PtSi [Pnma], free-standing 1.79 nm thick (001) film, 24 atomic layers, both faces Si-terminated and cut 0.66 Å above the next Pt layer, 300 K, current along [100] by DFT (r2SCAN) (remark: not checked against measurements) → G$_{ball}$/W 7.95 G₀/nm, ballistic conductance normalised to cross-sectional area 0.345 ×10¹⁵ S/m², Sharvin conductance per unit area relative to the bulk value 0.756, CRTA conductivity divided by the bulk value at identical τ 0.623
cubic Y2O3 [Ia-3], F on O's site next to Si on Y's site, charge -2, on the Y site with 6 O at 2.25 to 2.33 Å by DFT (r2SCAN) (remark: such values missed their lab check) → O 1s binding energy shift relative to defect-free bulk in the initial-state approximation (single atom 2.7 Å from the defect centre) 0.18 eV, O 1s binding energy shift relative to defect-free bulk in the initial-state approximation (single atom 2.9 Å from the defect centre) 0.18 eV, initial-state O 1s core-level binding-energy shift relative to the perfect crystal, averaged over 2 atoms 3.0 Å from the defect center -1.04 eV, O 1s binding energy shift relative to defect-free bulk in the initial-state approximation (single atom 3.3 Å from the defect centre) -0.40 eV, O 1s binding energy shift relative to defect-free bulk in the initial-state approximation (single atom 3.4 Å from the defect centre) -0.41 eV, O 1s binding energy shift relative to defect-free bulk in the initial-state approximation (single atom 4.0 Å from the defect centre) -1.25 eV
amorphous In-Ga-Zn-O (In:Ga:Zn = 5:1:3), Zn atom (neighbours O at 1.90, 1.94, 1.99 and 2.04 Å; nearest metal Zn at 3.08 Å; 2.09 Å from the defect) at an O vacancy (charge +2; the missing O was bonded to 3 In and 1 Zn; nearest metals Zn at 2.1 Å, In at 2.5 Å, In at 2.6 Å, In at 2.8 Å and Zn at 3.1 Å) by DFT (r2SCAN) (remark: such values missed their lab check; a learned potential made the glass; includes a lasting rearrangement of the glass) → QCC C_Q for Zn-67 -20.6 MHz, EFG tensor asymmetry 0.35
the reaction SiH3CH3* → CH3* + SiH3* on Si-terminated Mo3Si(110) precovered with 5.9 I per nm², 1.35 nm² cell by RPBE//rev-vdW-DF2 (remark: an adsorbed state may be short-lived; the layer rearranges into a higher form than its reference, and a lower one may exist) → E$_{TS}$ − E(separately adsorbed products) 0.24 eV
oxygen vacancy in amorphous Sn–Zn–O (Sn:Zn = 1:1), mean over sites, Fermi level at the conduction band minimum, against ½O$_{2}$ by DD-PBE0 (remark: a learned potential made the glass; not checked against measurements) → ΔE$_{f}$ (charge +2) 3.88 eV
the aqueous cleavage of the Si-N bond of Si(NH2)F2-NH2 (a cluster model of silicon nitride) by HF with H3O⁺, 3 further explicit waters, etchant at 1 mol/L, its parts already together, associative path by ωB97M-V/SMD//B3LYP-D4 (remark: this method missed its lab check) → relative Gibbs energy of TS1 (Si-F bond forming and H transfer, 25 °C, separated reactants taken as zero) 9.8 kJ mol⁻¹
(10-10)-oriented β-Si$_{3}$N$_{4}$ with 4.5 NH$_{2}$ and 4.5 NH surface species per nm², band of the scissor of NH2 bonded to Si (one mode per cell) at the reacting site after the step N-H* + SiMe3(NMe2) → N-SiMe3* + HNMe2, 1.3 nm² per periodic cell by HSE06-D3(BJ) (remark: such values missed their lab check in r2SCAN+rVV10; the product may have lower forms) → harm. freq. 1606 1/cm
cubic NaCl [Fm-3m, #225], [110] tensile deformation with full transverse and shear relaxation by DFT (r2SCAN) (remark: past the first instability in r2SCAN) → lowest phonon frequency at 22.5% tensile strain (small-supercell wavevectors, translational modes excluded, negative if imaginary) -1.21 THz, lowest phonon frequency at 25% tensile strain (small-supercell wavevectors, translational modes excluded, negative if imaginary) -2.00 THz
otherwise H-passivated Ge(001)-2×1 surface, reaction Sb(CH3)3(g) → Sb(CH3)2* + CH3* (dissociative adsorption) at the two atoms of one dimer (bare Ge and bare Ge), in-plane supercell area 2.56 nm² by HSE06-D3(BJ)//r²SCAN+rVV10 (remark: not checked against measurements; one fragment hasn't reached its own site; other bonds change too) → energy of the product relative to the separated reactants -2.29 eV
zinc-blende InP, Re$_{In}$, total magnetic moment 1 μB for q = +1 and 0 μB for q = 0 by DFT (r2SCAN) (remark: such barriers missed their lab check, and real ones can be far lower) → classical barrier for electron capture at charge state +1 (configuration-coordinate diagram) 0.82 eV, Marcus barrier for electron capture in charge state +1 0.92 eV, Marcus barrier for hole capture in charge state 0 0.24 eV
hexagonal Ru [P6$_{3}$/mmc, #194], Ti-Cl complex (substitutional Ti and off-center substitutional Cl on two Ru sites), 2.29 Å pair in a 96-site cell, parent sites 2.71 Å apart, 4 host atoms common to both first shells, Cl–Ru coordination number 6 by PBEsol on rescaled r²SCAN geometries (remark: the same calculation in r2SCAN missed its lab check on indium's pairs in Cu and Ag; may include binding to the vacancy beside Cl) → E$_{bind}$ (> 0 attractive, < 0 repulsive) 0.282 eV
pristine W(110), Cl atom (bonded to Al) of intact adsorbed AlCl3, at a coverage of 0.88/nm² by r²SCAN ΔSCF on r²SCAN+rVV10 geometries (remark: not checked against measurements; at best metastable, as a reacted form is lower) → Cl 2p3/2 BE shift, initial-state part (adsorbate-free surface WF added, reference: Cl bonded to Al in gas-phase AlCl$_{3}$) -0.83 eV
ZrO$_{2}$:In (Pca2₁, 6.25% cation-site substitution, 1.56% of O sites vacant for charge balance), on a (001) polar-phase template at -2% epitaxial strain, in its own energetically favored orientation, one Zr$_{30}$In$_{2}$O$_{63}$ quasirandom configuration by HSE06 on r²SCAN+rVV10 geometries (remark: not checked against measurements) → energy relative to the polar orthorhombic Pca2_1 film -22.1 meV per formula unit
amorphous In-Zn oxide (In:Zn = 5:1), O atom (neighbours Zn at 2.09 Å (which has 4 O), In at 2.11 Å (5 O), Zn at 2.15 Å (5 O), In at 2.17 Å (6 O)), defect-free, quenched sample 3, 1 eV broadening, energy scale calibrated to ZnO's measured peak by r²SCAN with a full core hole (remark: not checked against measurements; a learned potential made the glass) → O K-edge XAS peak cross-section (1st of 2 peaks) 0.93 Mb, O K-edge XAS peak cross-section (peak 2 of 2) 0.98 Mb
C-doped GaP (F-43m, 3.9×10²⁰ cm⁻³, 1.56% of Ga sites substituted), ordered neutral dopants, r2SCAN lattice parameters of the pristine host, site symmetry -43m by DFT (r2SCAN) (remark: not checked against measurements) → mean NN distance d$_{NN}$ of C 2.034 Å, off-centre displacement of carbon 0.00 Å, mean nearest-neighbour distance at the substitution site in the pristine host 2.361 Å
interstitial Ba atom in porous organosilicate glass (SiCOH) with two methyls per three Si atoms, electron chemical potential at midgap by HSE06 on r²SCAN geometries (remark: not checked against measurements; the glass is a bond-switching model) → lowest-energy charge state 2 e
N_O defect in a-In-Ga-O (In/Ga = 1/5) by HSE06 (relaxed in HSE06) (remark: a learned potential made the glass; not checked against measurements, and a related check on crystals missed) → site-to-site variation (standard deviation) of the +1/-1 defect level 0.34 eV, site-to-site variation (standard deviation) of the +1/0 defect level 0.43 eV, site-to-site variation (standard deviation) of the 0/-1 defect level 0.43 eV, standard deviation σ of the site-resolved (+1/-1) charge-state transition levels referenced to the valence-band maximum 0.31 eV, standard deviation σ of the site-resolved (+1/0) charge-state transition levels referenced to the valence-band maximum 0.40 eV, standard deviation σ of the site-resolved (0/-1) charge-state transition levels referenced to the valence-band maximum 0.42 eV
amorphous In-Ga-Zn oxide (In:Ga:Zn = 1:3:6), O atom (of a hydroxyl; neighbours Ga at 1.86 Å (which has 4 O), Zn at 1.97 Å (4 O); H at 1.018 Å; 1.02 Å from the defect) at interstitial H (charge +1; as a hydroxyl; nearest metals Ga at 2.2 Å, Zn at 2.3 Å, Zn at 2.3 Å, Zn at 2.7 Å and Zn at 2.8 Å) by LAK on r²SCAN geometries (remark: such values missed their lab check; a learned potential made the glass; includes a lasting rearrangement of the glass) → ¹⁷O QCC (C_Q) 5.77 MHz, EFG tensor asymmetry 0.18
the reaction Al(CH3CH(CH2)CH3)F2* → Al(CH3CH(CH2)CH3)F* + F* on Al-terminated NiAl(100) by RPBE//rev-vdW-DF2 (remark: this method puts whole depositions too far uphill) → ΔE$_{r}$ (each adsorbed species calculated separately) -0.04 eV
the reaction C2H2* → CHC* + H* on Al/Cu-terminated η2-CuAl(001) (axes b < c < a) by rev-vdW-DF2 (remark: not checked against measurements) → ΔE$_{r}$ (each adsorbed species calculated separately) 0.93 eV
amorphous indium-zinc oxide (2:1 In:Zn), O atom (bonded to 4 In; 3.00 Å from the defect) at an O vacancy with one H 2.8 Å away (charge -1; as H on metal; the missing O was bonded to 3 In; the metals nearest to the vacant site are In at 1.4 Å, Zn at 2.0 Å, Zn at 2.4 Å, In at 2.5 Å and Zn at 3.2 Å) by LAK on r²SCAN geometries (remark: such values missed their lab check; a learned potential made the glass; the structure isn't a minimum in HSE06; it may ionize in a larger cell; metals trap two of the electrons, and in HSE06 such forms are almost never as stable as charge +1) → ¹⁷O QCC (C_Q) -1.94 MHz
5-atom Pd cluster on the Al(111) surface, unreacted with the surface by r²SCAN+rVV10 (remark: this method missed its lab check; a larger cell may hold a lower, longer shape; rests on an intact structure that is metastable against reacting with the surface) → energy of the heaped or upright form relative to the flat-lying form 1.41 eV
gas-phase abstraction Ir(EtCp)(CO)2 + H → Ir(cyclo[C(CH2CH2)CHCHCHCH])(CO)2 + H2 by PW6B95-D3(BJ)//ωB97X-D3(BJ) (remark: the same calculation in ωB97M-V missed its lab check on activation energies) → activation enthalpy ΔH‡ at 298 K for the doublet pathway from isolated reactants 29.2 kJ mol⁻¹
gas-phase dissociative electron attachment e⁻ + PdCp2 → PdCp + Cp⁻ by PBE0-D3(BJ)//ωB97X-D3(BJ) (remark: not checked against measurements; a ground state's spin is unsure; a structure keeps a stray imaginary mode) → reaction threshold energy from thermochemistry at 0 K 0.76 eV
4H-SiC, Tc$_{Si}$, 4H polytype, charge +1, spin 1, on the quasi-cubic site of Si, about C3v symmetry, nucleus: C with 4 Si at 1.89 to 1.92 Å, 3.08 Å from the atom with the most spin by r²SCAN on HSE06 geometries → local spin population from Voronoi analysis -0.005 electrons
amorphous In-Ga-Zn-O (In:Ga:Zn = 10:1:1), O atom (bonded to 3 In and 1 Zn; 3.02 Å from the defect) at an O vacancy holding two H (charge 0; as two H on metals; the missing O was bonded to 2 Ga and 1 Zn; nearest metals Ga at 1.6 Å, Ga at 2.1 Å, Zn at 2.1 Å, Ga at 3.2 Å and In at 3.5 Å) by DFT (r2SCAN) (remark: such values missed their lab check; a learned potential made the glass; includes a lasting rearrangement of the glass) → ¹⁷O QCC (C_Q) 2.82 MHz, EFG tensor asymmetry 0.16
wurtzite GaN [P63mc], Ca on Ga's site next to Mn on Ga's site, in its lowest form at each charge by hybrid DFT (HSE06) (remark: not checked against measurements) → CTL (+1/0) referenced to the valence band edge, cell volume changed hydrostatically by -1.5% 0.894 eV, CTL (+1/0) referenced to the valence band edge, cell volume changed hydrostatically by +1.5% 0.868 eV, defect level E(+1/0) − E$_{v}$, (001) biaxial strain of -2% 0.937 eV, defect level E(+1/0) − E$_{v}$, (001) biaxial strain of +2% 0.697 eV, ε(+1/0) − E$_{VBM}$ for the lowest-energy orientation under [100] uniaxial stress at -1% strain 0.842 eV, ε(+1/0) − E$_{VBM}$ for the lowest-energy orientation under [100] uniaxial stress at +1% strain 0.811 eV
cubic diamond (C), H$_{i}$-B$_{C}$ complex, total magnetic moment 1 μB for q = -1 and 0 μB for q = -2 by hybrid DFT (HSE06) (remark: the pair isn't bound at some charges) → charge-state transition level (2-/1-) referenced to the VBM 5.02 eV, charge-state transition level (2-/1-) under the CBM 0.28 eV
lone F ad-atom directly on RuAl(110), with no layer in between by transition-state theory on RPBE with rev-vdW-DF2's prefactor (remark: the same calculation in r2SCAN+rVV10 missed its lab check on barriers) → surface-diffusion hop rate per path, second-lowest-barrier direction, 25 °C 360 s⁻¹, surface-diffusion hop rate per path, second-lowest-barrier direction, 100 °C 33000 s⁻¹, surface-diffusion hop rate per path, second-lowest-barrier direction, 250 °C 5.6e+06 s⁻¹, surface-diffusion hop rate per path, second-lowest-barrier direction, 400 °C 9.7e+07 s⁻¹
amorphous indium-zinc oxide (1:1 In:Zn), hydroxyl's O at interstitial H (charge +1) by r²SCAN with half a core hole (remark: such values missed their lab check; a learned potential made the glass; some sites aren't minima in HSE06; some sites include a lasting rearrangement of the glass) → O K-edge absorption centroid shift relative to the same atom without the defect, averaged over the 6 sites coordinated by 1 In and 2 Zn 1.45 eV, O K-edge NEXAFS centroid shift from the defect-free reference at the same atom, averaged over 4 sites with 3 Zn nearest neighbors 1.37 eV
polar orthorhombic (Pca21) HfO2 with Tb on 6.25% of the cation sites and compensating vacancies on 1.56% of the O sites, stress-free, one quasi-random Hf30Tb2O63 cell, lowest unconstrained path found for polarization reversal in 32 formula units by DFT (LDA) (remark: not checked against measurements) → switching barrier E$_{b}$ 48.6 meV per formula unit
breaking of the Mo-O bond in a cluster model of MoO$_{3}$, MoO$_{2}$(OH)-OMoO$_{2}$OH, on reaction with HF in the aqueous phase, extra explicit waters: 4, etchant: 1 M, path: new group binds to the metal first by ωB97M-V/SMD//B3LYP-D4 (remark: this method missed its lab check; includes the metal's uptake of water; the metal may hold too few waters; forms with a further bridge, which can be much lower, were left out) → Gibbs free energy of the reactant complex relative to the separated reactants at 25 °C 10.3 kJ mol⁻¹, relative Gibbs energy of TS1 (Mo-F bond forming and H transfer, 25 °C, separated reactants taken as zero) 16.9 kJ mol⁻¹, Gibbs free energy of the intermediate (bond intact, new non-water ligand on the metal) relative to the separated reactants at 25 °C -29.7 kJ mol⁻¹, free-energy change from the separated reactants to the second transition state (Mo–O bond scission accompanied by hydrogen transfer) at 25 °C 25.4 kJ mol⁻¹, Gibbs free energy of the product complex relative to the separated reactants at 25 °C -3.7 kJ mol⁻¹